When La3FeO6 [Cmc21] is calculated with HSE06, on the structure from r2SCAN, of the electrons alone, at long wavelengths, the birefringence is 0.036 and the refractive index is 2.000.

We ran r2SCAN+rVV10 on Ca3LaIn4(01-18) surface [No. 166] and found that its surface energy is 0.83 J/m2.